Calculated properties

We ran PBEsol on PdAu₅Ni₄ in Cmmm, No. 65 and found that its net spin moment is 0.21 μB per atom. When Ba₂LaCoO₆ in Fm3̄m, No. 225 (+2% biaxial strain in the (001) plane) is calculated with PBEsol, the cell volume per atom is 14.9 A^3/atom. When CeAu₂Si₂ in I4/mmm, No. 139 is calculated with PBEsol (remark: doubtful), the electronic DOS in a window of about ±0.2 eV centered on the Fermi energy is 1.675 states/eV per atom. When HfCuCd in P6̄2m, No. 189 is calculated with r²SCAN, the enthalpy of formation is -0.07 eV/atom. When Ti3S4Te2 in P3m1 is calculated with rev-vdW-DF2, the electronic DOS in a window of about ±0.2 eV centered on the Fermi energy is 0.425 states/eV per atom. When LaCoGe in P4/nmm, No. 129 is calculated with PBEsol, the net spin moment is 0.13 μB per atom. We ran LDA on ZrTi4S10 in P-3m1 and found that its enthalpy of formation is -1.62 eV/atom. When LiTaI₆ in C2/m, No. 12 is calculated with HSE06+D3, the cell volume per atom is 38.4 A^3/atom. We ran PET-OMat-S (machine-learned potential) on Nb₂TaMo₆ in C2/m, No. 12 (-4.5% uniaxial strain along [100]) and found that its cell volume per atom is 16.3 A^3/atom. When BaPbMnO₄ in I4mm, No. 107 is calculated with ωB97X, the net spin moment is 0.00 μB per atom. When C₂₄H₁₅F₆O₈BiS₈ in P1̄, No. 2 is calculated with r2SCAN+D3(BJ) (remark: doubtful), the me* is 2.48 m_0. We ran SevenNet-l3i5 (machine-learned potential) on Ti₄C₃ in R3̄m, No. 166 and found that its second-order elastic constant C44 is 68.38 GPa, its polycrystalline Poisson's ratio ν (Hill average) is 0.262, its aggregate compressional wave velocity VP is 8.316 km/s, its isotropic aggregate VS is 4.721 km/s and its Debye temperature from elastic constants is 689.7 K. When V₃Co₂Pt in P4/mmm, No. 123 is calculated with rSCAN, the enthalpy of formation is -0.21 eV/atom. We ran HSE06+BSE on tetragonal SrSnO₃ (at 3 GPa) and found that its power reflection coefficient at 589 nm is 11.41 % and its real refractive index (589 nm) is 2.020. When AlInSe₃ in R3m, No. 160 is calculated with rev-vdW-DF2, the cell volume per atom is 25.1 A^3/atom. When Zr2Al3 in Cmcm is calculated with PET-MAD-S 1.6 (machine-learned potential), the Voigt–Reuss–Hill shear modulus is 66.62 GPa, the isotropic Young's modulus in the Voigt–Reuss–Hill (VRH) scheme is 165.0 GPa, the polycrystalline Poisson's ratio ν (Hill average) is 0.238, the aggregate compressional wave velocity VP is 6.432 km/s, the isotropic aggregate VS is 3.771 km/s and the Debye temperature from elastic constants is 469.2 K.